Computed values

Ta4N3 (I4/mmm), vacancy-ordered rock-salt structure / r2SCAN meta-GGA / bulk modulus 324 GPa